rev-vdW-DF2 predicts that As2 Te1 (P3̄m1, #164) (pressurized to 1 GPa) has a volume of 24.5 Å³ per atom.

HSE06 hybrid DFT gives In2 S1 Se2 (I4₁md, #109) (pressurized to 2 GPa) a calculated smallest direct gap of 2.412 eV and a median energy of the optical transitions of 6.471 eV.

PBE0 predicts that C4 Se6 (P2₁/c, #14) (pressurized to 1 GPa) has a calculated band gap of 2.42 eV.

r²SCAN-L predicts that Fe3 In2 Ti1 (P4/mmm, #123) (remark: doubtful: it includes the strain energy of another functional's geometry) has a formation energy of 0.10 eV per atom.

DFT (PBEsol) gives Mg1 P2 Tl2 (P6₃/mmc, #194) an elastic constant C33 of 103.3 GPa, an elastic constant C44 of 13.83 GPa, a Poisson's ratio (Hill average) of 0.314, a longitudinal speed of sound in a polycrystal of 3.407 km/s, a transverse speed of sound in a polycrystal of 1.773 km/s and an elastic Debye temperature of 205.6 K.

MGGAC predicts that Co1 Cu1 Ni1 W1 (F4̄3m, #216) (cell parameters taken from WRhCoCu) (remark: doubtful) has a magnetic moment of 0.50 μB per atom.

HSE12s predicts that Au1 Se1 (I4/m, #87) has a density of states within about 0.2 eV of the Fermi level of 0.232 states/eV per atom.

evGW0@r²SCAN predicts that Ge1 Li1 Na1 O6 Te1 (R3, #146) has a calculated smallest direct gap of 6.802 eV.

HSE06+D3 predicts that C₇H₇NO₃Se (P1̄, #2) has a calculated smallest direct gap of 3.029 eV.

WC predicts that Ag1 Ga2 Mn1 (P4/mmm, #123) has a density of states within about 0.2 eV of the Fermi level of 0.416 states/eV per atom, a mean Fermi velocity of 4.314 10⁵ m/s, a spin polarisation near the Fermi level of 3.95 %, a largest spin moment on one atom of 2.131 μB, a magnetocrystalline anisotropy (positive for an easy axis) of 0.073 meV/atom and a magnetocrystalline anisotropy per volume (positive for an easy axis) of 0.798 MJ/m³.

r2SCAN meta-GGA gives Ag2 Rb1 Se2 Tl1 (Pmma, #51) an energy relative to the P-3m1 order with 25% unlike pairs of 14.27 meV/atom.

CAM-B3LYP gives CuNb13O33 (C2/m) (remark: doubtful: the k-mesh, or the interpolation on it, may be too coarse) a calculated band gap of 6.04 eV.

MACE-MPA-0 (machine-learned potential) predicts that BaBi2Sc2O7 (R32) has a volume of 21.2 Å³ per atom.

HSE06 hybrid DFT gives As3 Ga6 In1 N4 (R3m, #160) (+1% (0001) biaxial strain) a density of states within about 0.4 eV of the Fermi level of 0.069 states/eV per atom, an energy relative to the unstrained cell of 2.185 meV/atom and a mean in-plane stress, positive in tension of 2.113 GPa.

rSCAN gives Pd3Al (Pm-3m) (remark: doubtful: it includes the strain energy of another functional's geometry) a formation energy of -0.61 eV per atom.

GW (G₀W₀@r²SCAN) gives ordered Mg₀.₅Zn₁.₅PbTe₃ (P3m1, #156) a calculated smallest direct gap of 1.921 eV.